Simulation summary

Formula  Space group  Case  Method  Surface energy [J/m²]
CoCu(11-20) surface  P-6m2, #187  film 5.0 angstroms in thickness  PBE  1.9
Al2NP(100) surface  P-4m2, #115  film 12.4 angstroms in thickness  PBE  0.8